First-principles data

| crystal | case | functional | remark | result |
|---|---|---|---|---|
| near-interface V_Si in the Si(001)/SiO2 system, interface model 3 | 2.0 Å deep on the Si side of interface 2, 4 Si bonds at the site | HISS | one site in one model; one charge is only metastable; the defect moves or rebonds away from this site; includes a wider rearrangement of the stack; not converged with the cell's size; the same calculation in HSE06 missed its lab check | transition level above valence band of Si (+1/0) -1.39 eV; transition level above valence band of Si (0/-1) 1.80 eV; transition level above valence band of Si (0/-2) 1.83 eV; transition level above valence band of Si (-1/-2) 1.86 eV |
| Si dangling bond (two Si and one O back bonds) near the interface of HfO2 on Si(001) with a SiO2 interlayer | interface 1 (SiO2 on the upper Si(001) face), 0.6 Å into the Si | r2SCAN meta-GGA | one site in one model; one charge is only metastable; the same calculation in HSE06 failed its lab check | transition level above valence band of Si (0/-1) 1.07 eV |